formula  system  theory  remark  Rh-O separation at the saddle point for the dissociating bond [Å]  imaginary frequency of the transition state (magnitude, rigid slab) [1/cm]  net charge on the adsorbate at the saddle point (Bader partitioning) [e]  ZPE(TS) − ZPE(reactant state) [eV]
reaction Rh(acac)3* → Rh(acac)2* + acac* on Rh(111) precovered with 2.5 CH3 per nm²  1.57 nm² cell, acac: acetylacetonate  rev-vdW-DF2  the layer rearranges into a higher form than its reference, and a lower one may exist; the search may have missed a lower arrangement of the layer; DFT didn't follow the whole path; the saddle is mainly another motion than the bond's breaking  2.76  86  -1.02  -0.08